rhombohedral GaIn4Te3Se2(010) surface (R3m, #160), t_film = 8.4 Å | mBEEF | WF 4.76 eV
YNi4Sn6 (I-42m), (001) surface, 4.6 Å film | HSE | WF 4.33 eV
tetragonal CoSn2 (cobalt distannide) (I4/mcm, #140), (101) surface, t_film = 10.2 Å | vdW-DF-C09 | electronic DOS in a window of about ±0.2 eV centered on the Fermi energy 0.758 states/eV per atom
tetragonal Ru2NpSi2(100) surface (I4/mmm, #139), t_film = 8.2 Å | GGA-PBEsol | γ_surf 2.34 J/m2
tetragonal CrNa2KO4(100) surface (I-42m, #121), t_film = 11.5 Å | GGA-PBEsol | electronic DOS in a window of about ±0.2 eV centered on the Fermi energy 0.574 states/eV per atom | spin polarization near EF 100 % | highest spin moment of any atom 0.861 Bohr magnetons
hexagonal Ga5Ba(10-10) surface (P6/mmm, #191), t_film = 7.9 Å | rev-vdW-DF2 (remark: doubtful: it includes the strain energy of another functional's geometry) | γ_surf 0.63 J/m2
orthorhombic Al4CO4 (aluminum tetraoxycarbide) (Cmc21, #36), (010) surface, t_film = 8.6 Å | rSCAN | CBM depth below vacuum 4.94 eV
orthorhombic Y2CaSe4(110) surface (Imma, #74), t_film = 8.7 Å | HSE | CBM depth below vacuum 3.20 eV
cubic GdMg3(110) surface (Fm-3m, #225), t_film = 7.7 Å | GGA-PBEsol (remark: not the ground state) | WF 3.65 eV
PtIn5 (P21/m), (100) surface, 12.5 Å film | r²SCAN | γ_surf 0.57 J/m2
hexagonal CuScGe (P-62m, #189), In(Ge) defect (next to 6 Cu and 3 Sc), 11.1% In substitution | GGA-PBEsol | electronic DOS in a window of about ±0.4 eV centered on the Fermi energy 0.293 states/eV per atom
Pt2CuIn4 (R-3m), (10-11) surface, 7.4 Å film | r²SCAN | electronic DOS in a window of about ±0.2 eV centered on the Fermi energy 0.403 states/eV per atom